Simulation summary

DFT-r2SCAN predicts that an O vacancy near the interface of monoclinic HfO2(001) on amorphous SiO2 (at a depth of 6.2 Å in amorphous SiO2 from interface 1, 2-fold coordinated by Si) (remark: one site in one model; a metastable level in HSE06; includes a wider rearrangement of the stack; not converged with the cell's size; the same calculation in HSE06 missed its lab check) has an ε(+2/+1) − E_VBM (monoclinic HfO2) of 2.39 eV.